DFT results

PBEsol predicts that a neutral As interstitial in K2PtAs2 (C2/c) (30-atom cell) (remark: doubtful) has a total spin magnetic moment of the cell of 0.333 Bohr magnetons and a maximum atom-resolved spin moment of 0.042 Bohr magnetons.
HSE06 predicts that the (11-20) facet of Ti<sub>4</sub>GeC<sub>2</sub>Bi (#187) (6.3 Å film) has a DOS near E<sub>F</sub> (about ±0.2 eV) of 0.443 states/eV per atom.
PBEsol gives a neutral Si vacancy in MgTl2SiTe4 (I-42m) (32-atom cell, from the pure elements) an E<sub>f</sub> of 2.41 eV.
r2SCAN+D3(BJ) gives Bi<sub>2</sub>InSe<sub>4</sub> (#166) a volume per atom of 27.7 Å³/atom.
PBEsol+DMFT gives a (111) film of Mn8N (about 8 Å thick, with Ni for the outermost Mn) a largest persistent d-electron local moment in the paramagnet of 1.592 Bohr magnetons, a largest equal-time local magnetic moment of any d shell of 2.591 Bohr magnetons and a mass enhancement m*/m of 2.117.
PBEsol gives Cs<sub>2</sub>TeCl<sub>4</sub>Br<sub>2</sub> (#139) a lowest optical-branch frequency at the BZ center (negative for an imaginary mode) of 28.98 1/cm.
PBEsol predicts that SnInPd<sub>3</sub>Ni<sub>3</sub> (#6) has a calculated band gap of 0.00 eV.
LDA gives Zr<sub>4</sub>NS (#109) (remark: doubtful: it includes the strain energy of another functional's geometry) a heat of formation of -1.35 eV atom⁻¹.